Simulation summary

At the HSE06 level, W on In's site next to a vacancy of In in InGaZnO4 (space group P2/m) (Ga and Zn ordered in rows, charge +1, spin 1/2, on the In site with 6 O at a mean 2.19 Å and the In site with 6 O at a mean 2.19 Å, about C1 symmetry, nucleus: In with 6 O at 2.13 to 2.24 Å, 5.06 Å from the atom with the most spin) (remark: the isotropic part lacks core polarization) shows an A(¹¹⁵In) principal value (smallest in magnitude) of -4.39 MHz, an A(¹¹⁵In) principal value (second largest in magnitude) of -5.04 MHz and a ¹¹⁵In hyperfine A-tensor eigenvalue with the largest absolute value of -5.24 MHz.

At the HSE06 level, the Sn_In–Va_In center in bixbyite In2O3 (charge -1, spin 1/2, on the In site with 6 O at a mean 2.18 Å and the In site with 6 O at a mean 2.19 Å, about C1 symmetry, nucleus: In with 6 O at 2.08 to 2.28 Å, 2.28 Å from the atom with the most spin) (remark: this charge is never the stable one; the isotropic part lacks core polarization) shows an A(¹¹⁵In) principal value (smallest in magnitude) of -118 MHz, an A(¹¹⁵In) principal value (second largest in magnitude) of -119 MHz and a ¹¹⁵In hyperfine A-tensor eigenvalue with the largest absolute value of -122 MHz.